Relaxed structures from a DFT study of the reaction CoCp(CO)2 → Co(C5H5)(CO)* + CO (neutral ligand's displacement) on hydroxylated monoclinic HfO2(-111), with 2.3 terminal OH and 2.3 bridging OH per nm²

They can include metastable forms and reference structures, such as a clean host or a free molecule. Learned potentials proposed many of the starting structures, and made any amorphous part.

A slab (C7CoH17Hf36O80), relaxed in r2SCAN+rVV10 with the first 45 atoms held:
141
Lattice="11.8704 0 0 -4.9449 11.0328 0 0 0 27.5" pbc="T T F"
H 5.751 0.775 6.004
H 0.148 4.439 6
H 6.411 8.122 6.001
O 6.536 0.742 6.556
O 0.933 4.409 6.553
O 7.196 8.091 6.554
H 7.313 2.317 6.789
H 1.708 5.995 6.787
H -3.897 9.674 6.787
O 7.827 3.063 7.194
O 2.221 6.74 7.193
O -3.384 10.418 7.194
O 10.59 0.437 7.717
O 4.985 4.115 7.717
O -0.62 7.793 7.717
O 4.18 0.523 7.891
O -1.425 4.201 7.891
O 4.84 7.878 7.891
O 1.743 1.992 8.309
Hf 9.5 2.307 8.263
O 8.008 5.67 8.308
Hf 3.895 5.984 8.263
O 2.403 9.348 8.307
Hf -1.71 9.662 8.263
Hf 6.26 0.164 8.485
O 8.253 0.694 8.528
Hf 3.756 2.563 8.468
Hf 0.655 3.841 8.484
O 2.648 4.372 8.528
Hf -1.849 6.241 8.467
Hf 6.92 7.519 8.484
O -2.957 8.05 8.527
Hf 4.416 9.918 8.467
Hf 0.508 0.409 8.787
Hf 6.774 4.087 8.787
Hf 1.168 7.764 8.787
O 5.817 2.115 9.188
O 0.213 5.793 9.187
O 6.478 9.47 9.187
O -0.555 2.245 9.378
O 5.71 5.923 9.378
O 0.105 9.6 9.378
O 8.502 3.201 9.728
O 2.897 6.879 9.728
O -2.708 10.556 9.728
O 3.698 2.765 10.435
O -1.904 6.443 10.434
O 4.358 10.122 10.434
O 6.613 0.148 10.786
O 1.009 3.827 10.79
O 7.273 7.505 10.79
O 0.203 0.298 10.936
O 6.47 3.978 10.943
O 0.867 7.654 10.938
Hf 5.492 1.977 11.296
Hf -0.113 5.654 11.294
Hf 6.151 9.333 11.295
Hf -0.27 2.276 11.546
Hf 0.393 9.631 11.544
O 4.225 0.412 11.618
O -1.38 4.091 11.618
Hf 5.995 5.959 11.568
O 4.883 7.769 11.609
O 9.624 1.681 11.674
O 4.021 5.358 11.686
O -1.584 9.036 11.676
Hf -2.7 10.848 11.75
Hf 8.51 3.495 11.751
Hf 2.913 7.176 11.753
Hf 8.36 0.119 11.985
Hf 2.758 3.791 11.987
Hf -2.85 7.475 11.983
O 1.764 1.788 12.351
O 8.038 5.473 12.351
O 2.431 9.15 12.355
O 7.234 1.951 12.506
O 1.637 5.632 12.509
O -3.977 9.308 12.506
O 4.547 2.995 12.849
O -1.049 6.684 12.842
O 5.211 10.361 12.848
O -0.288 2.524 13.579
O 5.989 6.239 13.596
O 0.382 9.888 13.576
O 8.807 3.516 13.918
O 3.213 7.22 13.936
O -2.41 10.876 13.921
O 2.407 3.637 14.076
O -3.17 7.344 14.077
O 3.083 11.023 14.079
Hf 1.466 1.677 14.505
Hf 7.738 5.362 14.497
Hf 2.135 9.037 14.511
O -0.003 5.066 14.742
O 5.598 1.384 14.761
Hf 7.587 1.928 14.806
Hf 4.493 3.207 14.813
Hf 1.993 5.603 14.776
Hf -1.105 6.887 14.804
O 6.252 8.75 14.772
Hf -3.622 9.279 14.806
Hf 5.153 10.575 14.811
O 0.242 0.094 15.014
Hf -1.262 3.469 15.038
O 6.51 3.769 14.997
O 0.909 7.446 15.001
Hf -0.601 10.813 15.032
Hf 5 7.161 15.109
O 4.062 5.215 15.314
O 9.656 1.571 15.425
O -1.544 8.923 15.412
O 3.255 1.651 15.582
O -2.33 5.344 15.554
O 3.918 9.052 15.567
O 0.424 2.718 16.104
O 6.755 6.387 16.073
O 1.074 10.063 16.107
H 0.939 3.487 16.47
H 7.258 7.138 16.489
H 1.6 10.811 16.493
O 7.301 1.329 16.749
O 1.745 4.997 16.715
O -3.883 8.686 16.741
H 8.122 1.291 17.249
H 2.587 4.89 17.17
H -3.074 8.639 17.256
O 4.499 6.903 17.557
H 2.945 2.544 17.707
O 7.756 4.244 17.982
C 4.683 5.863 18.056
C 6.637 4.311 18.219
H 5.337 1.554 18.437
C 3.511 2.827 18.583
Co 4.98 4.326 18.71
C 4.749 2.281 18.981
C 3.165 3.833 19.539
H 2.285 4.458 19.495
C 5.143 2.911 20.22
C 4.158 3.853 20.572
H 6.054 2.708 20.76
H 4.167 4.501 21.433

A slab (C7CoH17Hf36O80), relaxed in r2SCAN+rVV10 with the first 45 atoms held:
141
Lattice="11.8704 0 0 -4.9449 11.0328 0 0 0 27.5" pbc="T T F"
H 5.751 0.775 6.004
H 0.148 4.439 6
H 6.411 8.122 6.001
O 6.536 0.742 6.556
O 0.933 4.409 6.553
O 7.196 8.091 6.554
H 7.313 2.317 6.789
H 1.708 5.995 6.787
H -3.897 9.674 6.787
O 7.827 3.063 7.194
O 2.221 6.74 7.193
O -3.384 10.418 7.194
O 10.59 0.437 7.717
O 4.985 4.115 7.717
O -0.62 7.793 7.717
O 4.18 0.523 7.891
O -1.425 4.201 7.891
O 4.84 7.878 7.891
O 1.743 1.992 8.309
Hf 9.5 2.307 8.263
O 8.008 5.67 8.308
Hf 3.895 5.984 8.263
O 2.403 9.348 8.307
Hf -1.71 9.662 8.263
Hf 6.26 0.164 8.485
O 8.253 0.694 8.528
Hf 3.756 2.563 8.468
Hf 0.655 3.841 8.484
O 2.648 4.372 8.528
Hf -1.849 6.241 8.467
Hf 6.92 7.519 8.484
O -2.957 8.05 8.527
Hf 4.416 9.918 8.467
Hf 0.508 0.409 8.787
Hf 6.774 4.087 8.787
Hf 1.168 7.764 8.787
O 5.817 2.115 9.188
O 0.213 5.793 9.187
O 6.478 9.47 9.187
O -0.555 2.245 9.378
O 5.71 5.923 9.378
O 0.105 9.6 9.378
O 8.502 3.201 9.728
O 2.897 6.879 9.728
O -2.708 10.556 9.728
O 3.699 2.769 10.434
O -1.907 6.442 10.434
O 4.361 10.121 10.436
O 6.614 0.148 10.787
O 1.009 3.823 10.786
O 7.272 7.506 10.791
O 0.206 0.298 10.939
O 6.469 3.981 10.94
O 0.864 7.653 10.938
Hf 5.491 1.979 11.295
Hf -0.112 5.654 11.294
Hf 6.15 9.332 11.297
Hf -0.267 2.276 11.545
Hf 0.391 9.632 11.539
O 4.222 0.414 11.61
O -1.378 4.09 11.622
Hf 5.995 5.959 11.568
O 4.884 7.768 11.616
O 9.627 1.681 11.675
Hf 8.51 3.497 11.749
O 4.022 5.356 11.682
O -1.589 9.037 11.674
Hf 2.911 7.168 11.756
Hf -2.7 10.848 11.751
Hf 8.364 0.122 11.984
Hf 2.756 3.794 11.986
Hf -2.851 7.474 11.985
O 1.773 1.791 12.355
O 8.033 5.474 12.352
O 2.429 9.145 12.352
O 7.235 1.957 12.498
O 1.633 5.626 12.502
O -3.981 9.305 12.517
O 4.549 3.002 12.848
O -1.053 6.684 12.841
O 5.218 10.357 12.856
O -0.276 2.523 13.577
O 5.982 6.23 13.606
O 0.373 9.899 13.565
O 8.809 3.518 13.916
O 3.211 7.186 13.935
O -2.411 10.877 13.924
O 8.027 0 14.067
O 2.423 3.653 14.084
O -3.173 7.338 14.082
Hf 1.476 1.677 14.508
Hf 7.737 5.356 14.502
Hf 2.119 9.033 14.489
O -0.002 5.063 14.73
O 5.596 1.391 14.751
Hf 7.589 1.926 14.802
Hf 4.495 3.209 14.812
Hf 1.993 5.6 14.802
Hf -1.104 6.882 14.802
O 6.257 8.753 14.833
Hf -3.62 9.276 14.81
Hf 5.146 10.574 14.82
O 0.251 0.096 15.033
Hf -1.259 3.471 15.026
O 6.51 3.765 14.997
O 0.903 7.444 14.995
Hf -0.598 10.821 15.035
Hf 5 7.142 15.122
O 9.669 1.575 15.417
O 4.062 5.224 15.415
O -1.537 8.918 15.403
O 3.894 9.049 15.502
O 3.261 1.66 15.578
O -2.33 5.336 15.566
O 0.416 2.712 16.106
O 6.754 6.353 16.084
O 1.077 10.063 16.084
H 0.933 3.464 16.502
H 7.258 7.083 16.517
H 1.593 10.818 16.48
O 7.329 1.301 16.727
O 1.698 5.023 16.735
O -3.814 8.681 16.765
H 8.151 1.146 17.202
H -2.942 8.586 17.162
H 2.492 4.991 17.275
H 11.468 0.711 17.353
O 4.741 7.521 17.559
C 4.752 8.564 18.084
C 11.148 0.417 18.342
H 9.548 1.886 18.829
H 7.459 9.659 18.754
Co 4.718 10.061 18.876
C 2.995 10.05 18.994
C 10.156 1.043 19.122
O 1.857 10.026 19.125
C 6.728 10.364 19.119
C 10.09 0.372 20.398
C 6.102 10.368 20.403
H 9.41 0.618 21.198
H 6.289 9.674 21.206

A slab (C7CoH17Hf36O80), relaxed in r2SCAN+rVV10 with the first 45 atoms held:
141
Lattice="11.8704 0 0 -4.9449 11.0328 0 0 0 27.5" pbc="T T F"
H 5.751 0.775 6.004
H 0.148 4.439 6
H 6.411 8.122 6.001
O 6.536 0.742 6.556
O 0.933 4.409 6.553
O 7.196 8.091 6.554
H 7.313 2.317 6.789
H 1.708 5.995 6.787
H -3.897 9.674 6.787
O 7.827 3.063 7.194
O 2.221 6.74 7.193
O -3.384 10.418 7.194
O 10.59 0.437 7.717
O 4.985 4.115 7.717
O -0.62 7.793 7.717
O 4.18 0.523 7.891
O -1.425 4.201 7.891
O 4.84 7.878 7.891
O 1.743 1.992 8.309
Hf 9.5 2.307 8.263
O 8.008 5.67 8.308
Hf 3.895 5.984 8.263
O 2.403 9.348 8.307
Hf -1.71 9.662 8.263
Hf 6.26 0.164 8.485
O 8.253 0.694 8.528
Hf 3.756 2.563 8.468
Hf 0.655 3.841 8.484
O 2.648 4.372 8.528
Hf -1.849 6.241 8.467
Hf 6.92 7.519 8.484
O -2.957 8.05 8.527
Hf 4.416 9.918 8.467
Hf 0.508 0.409 8.787
Hf 6.774 4.087 8.787
Hf 1.168 7.764 8.787
O 5.817 2.115 9.188
O 0.213 5.793 9.187
O 6.478 9.47 9.187
O -0.555 2.245 9.378
O 5.71 5.923 9.378
O 0.105 9.6 9.378
O 8.502 3.201 9.728
O 2.897 6.879 9.728
O -2.708 10.556 9.728
O 3.7 2.767 10.434
O -1.907 6.445 10.433
O 4.362 10.127 10.439
O 6.619 0.148 10.792
O 1.008 3.823 10.783
O 7.27 7.508 10.791
O 0.207 0.3 10.941
O 6.47 3.978 10.94
O 0.864 7.654 10.938
Hf 5.495 1.977 11.295
Hf -0.114 5.653 11.293
Hf 6.144 9.337 11.308
Hf -0.266 2.277 11.546
Hf 0.393 9.634 11.538
O 4.223 0.415 11.607
O -1.381 4.09 11.614
Hf 5.994 5.959 11.555
O 4.881 7.768 11.616
O 9.629 1.681 11.683
Hf 8.511 3.495 11.749
O 4.02 5.355 11.674
O -1.587 9.038 11.675
Hf 2.907 7.166 11.754
Hf -2.699 10.852 11.751
Hf 8.372 0.116 12.001
Hf 2.755 3.794 11.983
Hf -2.85 7.476 11.982
O 8.032 5.475 12.349
O 1.772 1.796 12.357
O 2.43 9.144 12.356
O 7.239 1.953 12.507
O 1.626 5.621 12.5
O -3.977 9.307 12.515
O 4.553 3.006 12.845
O -1.056 6.68 12.844
O 5.213 10.35 12.876
O -0.27 2.548 13.576
O 5.977 6.222 13.591
O 0.373 9.903 13.563
O 8.806 3.529 13.916
O 3.203 7.168 13.92
O -2.403 10.883 13.918
O 2.434 3.664 14.085
O -3.177 7.34 14.079
O 3.084 11.023 14.092
Hf 1.472 1.682 14.511
Hf 7.74 5.36 14.495
Hf 2.116 9.029 14.489
O 5.598 1.4 14.749
Hf 7.595 1.932 14.802
Hf 4.499 3.21 14.807
O -0.004 5.074 14.754
Hf 1.986 5.601 14.805
Hf -1.11 6.889 14.805
O 6.258 8.747 14.817
Hf -3.622 9.286 14.798
Hf 5.15 10.571 14.866
O 0.251 0.098 14.99
Hf -1.258 3.47 15.035
O 6.511 3.776 15.013
O 0.9 7.448 14.992
Hf -0.597 10.828 15.031
Hf 4.996 7.14 15.085
O 9.665 1.587 15.403
O 4.071 5.233 15.442
O -1.539 8.927 15.4
O 3.884 8.998 15.509
O 3.264 1.667 15.576
O -2.338 5.343 15.57
O 0.421 2.715 16.102
O 6.742 6.381 16.078
O 1.08 10.079 16.08
H 7.258 7.143 16.45
H 0.94 3.459 16.503
H 1.6 10.825 16.48
O 7.324 1.332 16.736
O 1.724 5.02 16.745
O -3.825 8.669 16.748
H 2.559 4.972 17.22
H -2.962 8.624 17.17
H 8.134 1.275 17.252
O 5.415 10.271 17.408
C 5.154 9.26 17.92
H 5.61 5.239 17.953
O 1.881 8.097 18.117
C 3.006 8.007 18.308
H 7.379 7.133 18.639
Co 4.676 7.822 18.707
C 5.522 5.911 18.791
C 6.462 6.905 19.158
H 3.515 5.45 19.658
C 4.425 6.032 19.689
C 5.97 7.598 20.321
C 4.717 7.056 20.655
H 6.466 8.416 20.819
H 4.068 7.375 21.454

A slab (C7CoH17Hf36O80), relaxed in r2SCAN+rVV10 with the first 45 atoms held:
141
Lattice="11.8704 0 0 -4.9449 11.0328 0 0 0 27.5" pbc="T T F"
H 5.751 0.775 6.004
H 0.148 4.439 6
H 6.411 8.122 6.001
O 6.536 0.742 6.556
O 0.933 4.409 6.553
O 7.196 8.091 6.554
H 7.313 2.317 6.789
H 1.708 5.995 6.787
H -3.897 9.674 6.787
O 7.827 3.063 7.194
O 2.221 6.74 7.193
O -3.384 10.418 7.194
O 10.59 0.437 7.717
O 4.985 4.115 7.717
O -0.62 7.793 7.717
O 4.18 0.523 7.891
O -1.425 4.201 7.891
O 4.84 7.878 7.891
O 1.743 1.992 8.309
Hf 9.5 2.307 8.263
O 8.008 5.67 8.308
Hf 3.895 5.984 8.263
O 2.403 9.348 8.307
Hf -1.71 9.662 8.263
Hf 6.26 0.164 8.485
O 8.253 0.694 8.528
Hf 3.756 2.563 8.468
Hf 0.655 3.841 8.484
O 2.648 4.372 8.528
Hf -1.849 6.241 8.467
Hf 6.92 7.519 8.484
O -2.957 8.05 8.527
Hf 4.416 9.918 8.467
Hf 0.508 0.409 8.787
Hf 6.774 4.087 8.787
Hf 1.168 7.764 8.787
O 5.817 2.116 9.188
O 0.213 5.793 9.187
O 6.478 9.47 9.187
O -0.556 2.245 9.378
O 5.71 5.923 9.378
O 0.104 9.6 9.378
O 8.502 3.201 9.728
O 2.897 6.879 9.728
O -2.708 10.556 9.728
O 3.7 2.765 10.435
O -1.907 6.445 10.434
O 4.358 10.119 10.434
O 6.614 0.149 10.79
O 1.007 3.827 10.79
O 7.273 7.503 10.786
O 0.204 0.301 10.942
O 6.473 3.977 10.939
O 0.863 7.653 10.936
Hf 5.492 1.977 11.295
Hf -0.114 5.655 11.295
Hf 6.152 9.332 11.295
Hf 5.998 5.954 11.544
Hf 0.39 9.631 11.546
O 4.226 0.413 11.619
Hf -0.271 2.281 11.568
O -1.382 4.092 11.609
O 4.885 7.767 11.619
O 9.625 1.68 11.686
O 4.02 5.359 11.675
Hf 2.905 7.171 11.75
O -1.587 9.036 11.674
Hf 8.517 3.498 11.753
Hf -2.701 10.85 11.751
Hf 8.363 0.113 11.986
Hf 2.755 3.798 11.983
Hf -2.85 7.474 11.985
O 1.772 1.795 12.351
O 8.036 5.473 12.355
O 2.424 9.143 12.351
O 7.242 1.954 12.509
O 1.628 5.631 12.506
O -3.977 9.307 12.506
O 4.556 3.007 12.842
O -1.054 6.683 12.848
O 5.207 10.35 12.848
O -0.277 2.562 13.596
O 5.987 6.209 13.576
O 0.372 9.878 13.58
O 8.817 3.542 13.936
O 3.195 7.198 13.921
O -2.404 10.871 13.918
O 2.435 3.666 14.076
O -3.183 7.346 14.079
O 3.067 10.992 14.076
Hf 1.472 1.684 14.497
Hf 7.739 5.36 14.511
Hf 2.126 9.032 14.505
O 5.602 1.388 14.742
Hf 7.598 1.924 14.775
Hf 4.5 3.209 14.804
O -0.014 5.073 14.772
Hf 1.983 5.601 14.806
Hf -1.113 6.897 14.811
O 6.257 8.739 14.759
Hf -3.623 9.283 14.806
Hf 5.153 10.562 14.812
O 0.244 0.091 14.997
O 6.514 3.768 15.002
Hf 5.004 7.135 15.031
O 0.902 7.449 15.014
Hf -0.602 10.824 15.038
Hf -1.266 3.483 15.108
O 9.667 1.537 15.313
O 4.061 5.245 15.412
O -1.555 8.927 15.425
O 3.274 1.666 15.554
O -2.348 5.374 15.567
O 3.915 9.006 15.582
O 0.489 2.71 16.072
O 6.678 6.385 16.107
O 1.084 10.072 16.104
H 0.992 3.461 16.488
H 7.205 7.135 16.492
H 1.6 10.841 16.47
O 7.352 1.316 16.714
O 1.721 5.006 16.741
O 7.959 8.684 16.749
H 8.195 1.206 17.167
H -3.092 8.647 17.25
H 2.531 4.958 17.256
O 10.105 3.228 17.554
H 3.625 9.874 17.708
O 1.481 0.553 17.974
C 10.285 2.186 18.051
C 0.364 0.628 18.219
H 6.013 8.914 18.486
C 4.175 10.175 18.588
Co 10.577 0.652 18.712
C 5.413 9.644 19.012
C 8.754 0.159 19.524
H 7.87 0.776 19.458
C 5.784 10.293 20.248
C 9.733 0.201 20.57
H 6.688 10.104 20.806
H 9.725 0.865 21.42

A slab (C6CoH17Hf36O79), relaxed in r2SCAN+rVV10 with the first 45 atoms held:
139
Lattice="11.8704 0 0 -4.9449 11.0328 0 0 0 27.5" pbc="T T F"
H 5.751 0.775 6.004
H 0.148 4.439 6
H 6.411 8.122 6.001
O 6.536 0.742 6.556
O 0.933 4.409 6.553
O 7.196 8.091 6.554
H 7.313 2.317 6.789
H 1.708 5.995 6.787
H -3.897 9.674 6.787
O 7.827 3.063 7.194
O 2.221 6.74 7.193
O -3.384 10.418 7.194
O 10.59 0.437 7.717
O 4.985 4.115 7.717
O -0.62 7.793 7.717
O 4.18 0.523 7.891
O -1.425 4.201 7.891
O 4.84 7.878 7.891
O 1.743 1.992 8.309
Hf 9.5 2.307 8.263
O 8.008 5.67 8.308
Hf 3.895 5.984 8.263
O 2.403 9.348 8.307
Hf -1.71 9.662 8.263
Hf 6.26 0.164 8.485
O 8.253 0.694 8.528
Hf 3.756 2.563 8.468
Hf 0.655 3.841 8.484
O 2.648 4.372 8.528
Hf -1.849 6.241 8.467
Hf 6.92 7.519 8.484
O -2.957 8.05 8.527
Hf 4.416 9.918 8.467
Hf 0.508 0.409 8.787
Hf 6.774 4.087 8.787
Hf 1.168 7.764 8.787
O 5.817 2.115 9.188
O 0.213 5.793 9.187
O 6.478 9.47 9.187
O -0.555 2.245 9.378
O 5.71 5.923 9.378
O 0.105 9.6 9.378
O 8.502 3.201 9.728
O 2.897 6.879 9.728
O -2.708 10.556 9.728
O 3.696 2.762 10.437
O -1.906 6.442 10.434
O 4.36 10.119 10.433
O 6.608 0.148 10.791
O 1.009 3.826 10.787
O 7.274 7.506 10.788
O 0.204 0.297 10.935
O 6.47 3.976 10.939
O 0.865 7.654 10.942
Hf 5.486 1.98 11.305
Hf -0.11 5.653 11.294
Hf 6.152 9.334 11.296
Hf -0.272 2.277 11.534
Hf 5.997 5.954 11.544
O 4.226 0.411 11.629
O -1.38 4.091 11.618
O 4.885 7.77 11.618
Hf 0.393 9.633 11.568
O 9.623 1.681 11.667
O 4.02 5.36 11.673
O -1.585 9.035 11.68
Hf 8.511 3.494 11.75
Hf 2.906 7.174 11.751
Hf -2.691 10.848 11.753
Hf 8.359 0.118 11.98
Hf 2.763 3.797 11.991
Hf -2.848 7.47 11.982
O 1.757 1.791 12.349
O 8.037 5.47 12.352
O 2.431 9.151 12.351
O 7.238 1.95 12.501
O 1.633 5.626 12.506
O -3.967 9.312 12.508
O -1.053 6.682 12.843
O 5.213 10.368 12.841
O 4.549 3.012 12.857
O -0.298 2.521 13.573
O 5.987 6.211 13.571
O 0.374 9.866 13.607
O 8.801 3.52 13.92
O 3.193 7.204 13.918
O -2.398 10.9 13.946
O 2.418 3.648 14.084
O -3.185 7.328 14.076
O 3.084 11.008 14.075
Hf 1.423 1.681 14.478
Hf 7.733 5.358 14.507
Hf 2.126 9.027 14.509
O 5.576 1.382 14.722
O -0.014 5.056 14.734
O 6.259 8.748 14.718
Hf 7.577 1.915 14.793
Hf 4.5 3.241 14.842
Hf 1.981 5.598 14.803
Hf -1.111 6.88 14.805
Hf -3.612 9.276 14.788
Hf 5.147 10.561 14.804
O 0.236 0.089 15.016
Hf -1.274 3.467 15.04
O 6.509 3.767 14.98
Hf 5.008 7.153 15.028
O 0.902 7.432 15.02
Hf -0.588 10.825 15.11
O 9.662 1.564 15.401
O 4.057 5.257 15.382
O -1.555 8.894 15.399
O 3.216 1.684 15.58
O -2.345 5.337 15.574
O 3.932 9.017 15.569
O 0.407 2.705 16.094
O 6.679 6.392 16.085
O 1.125 10.039 16.103
H 0.936 3.462 16.475
H 7.189 7.141 16.492
H 1.627 10.792 16.515
O 7.335 1.299 16.717
O 1.711 4.963 16.72
O 7.939 8.697 16.721
H 8.147 1.275 17.23
H 2.51 4.833 17.24
H -3.16 8.627 17.288
H 1.375 0.119 17.421
Co 3.749 1.739 17.417
C 4.905 2.994 17.588
H -1.201 9.825 17.651
C 2.214 0.421 18.034
O 5.652 3.786 17.985
C -1.449 10.787 18.081
C 4.318 0.522 18.94
C 2.222 1.542 18.886
H 1.402 2.22 19.055
H 5.351 0.324 19.181
C 3.538 1.635 19.422
H 3.9 2.399 20.093

A slab (C6CoH17Hf36O79), relaxed in r2SCAN+rVV10 with the first 45 atoms held:
139
Lattice="11.8704 0 0 -4.9449 11.0328 0 0 0 27.5" pbc="T T F"
H 5.751 0.775 6.004
H 0.148 4.439 6
H 6.411 8.122 6.001
O 6.536 0.742 6.556
O 0.933 4.409 6.553
O 7.196 8.091 6.554
H 7.313 2.317 6.789
H 1.708 5.995 6.787
H -3.897 9.674 6.787
O 7.827 3.063 7.194
O 2.221 6.74 7.193
O -3.384 10.418 7.194
O 10.59 0.437 7.717
O 4.985 4.115 7.717
O -0.62 7.793 7.717
O 4.18 0.523 7.891
O -1.425 4.201 7.891
O 4.84 7.878 7.891
O 1.743 1.992 8.309
Hf 9.5 2.307 8.263
O 8.008 5.67 8.308
Hf 3.895 5.984 8.263
O 2.403 9.348 8.307
Hf -1.71 9.662 8.263
Hf 6.26 0.164 8.485
O 8.253 0.694 8.528
Hf 3.756 2.563 8.468
Hf 0.655 3.841 8.484
O 2.648 4.372 8.528
Hf -1.849 6.241 8.467
Hf 6.92 7.519 8.484
O -2.957 8.05 8.527
Hf 4.416 9.918 8.467
Hf 0.508 0.409 8.787
Hf 6.774 4.087 8.787
Hf 1.168 7.764 8.787
O 5.817 2.115 9.188
O 0.213 5.793 9.187
O 6.478 9.47 9.187
O -0.555 2.245 9.378
O 5.71 5.923 9.378
O 0.105 9.6 9.378
O 8.502 3.201 9.728
O 2.897 6.879 9.728
O -2.708 10.556 9.728
O 3.7 2.767 10.433
O -1.904 6.446 10.433
O 4.359 10.12 10.439
O 6.617 0.145 10.792
O 1.009 3.826 10.784
O 7.27 7.512 10.797
O 0.205 0.297 10.94
O 6.469 3.979 10.942
O 0.865 7.654 10.938
Hf 5.495 1.978 11.295
Hf -0.111 5.653 11.293
Hf 6.142 9.337 11.307
Hf -0.268 2.277 11.541
Hf 0.392 9.632 11.543
O 4.225 0.413 11.608
O -1.38 4.091 11.61
Hf 5.994 5.96 11.572
O 4.882 7.767 11.622
O 9.628 1.678 11.675
Hf 8.511 3.492 11.745
O 4.021 5.357 11.68
O -1.59 9.037 11.67
Hf -2.695 10.854 11.744
Hf 2.909 7.168 11.757
Hf 8.369 0.117 11.999
Hf 2.757 3.796 11.982
Hf -2.848 7.472 11.979
O 1.773 1.794 12.346
O 8.041 5.474 12.339
O 2.423 9.144 12.361
O 7.237 1.952 12.502
O 1.632 5.628 12.501
O -3.975 9.312 12.522
O 4.546 2.998 12.846
O -1.054 6.683 12.843
O 5.21 10.347 12.874
O -0.273 2.546 13.567
O 5.984 6.211 13.608
O 0.354 9.88 13.578
O 8.811 3.517 13.908
O 3.207 7.184 13.94
O -2.394 10.879 13.908
O 2.423 3.655 14.079
O -3.173 7.341 14.081
O 3.076 11.028 14.083
Hf 1.474 1.688 14.493
Hf 7.742 5.343 14.478
Hf 2.118 9.032 14.498
O -0.005 5.071 14.731
O 5.59 1.381 14.751
Hf 7.59 1.923 14.803
Hf 4.494 3.208 14.809
Hf 1.991 5.599 14.805
Hf -1.109 6.884 14.805
O 6.271 8.729 14.801
Hf -3.623 9.298 14.754
O 0.251 0.105 14.949
Hf 5.155 10.563 14.863
Hf -1.258 3.476 15.021
O 6.509 3.756 14.98
O 0.895 7.447 15.003
Hf -0.602 10.823 15.044
Hf 4.987 7.142 15.128
O 9.664 1.584 15.413
O 4.062 5.216 15.403
O -1.599 8.92 15.444
O 3.892 9.041 15.501
O 3.253 1.655 15.583
O -2.332 5.337 15.56
O 0.421 2.716 16.09
O 6.775 6.315 16.067
O 1.067 10.059 16.101
H 0.935 3.466 16.493
H 1.589 10.807 16.497
H 7.267 6.945 16.612
O 7.307 1.32 16.734
O 1.698 5.017 16.732
O -3.897 8.992 16.833
H 8.099 1.278 17.276
H 2.482 5.005 17.287
H -3.058 8.928 17.299
H 10.612 1.277 17.512
O 4.78 7.457 17.476
H 1.339 0.853 17.839
C 5.5 8.358 17.755
Co 6.557 9.611 18.056
C 11.05 0.628 18.253
C 0.561 0.421 18.451
C 5.43 10.827 19.196
H 4.361 10.716 19.301
C -4.185 10.565 19.563
H -3.234 10.239 19.955
C 6.415 10.18 20.027
H 6.206 9.494 20.833
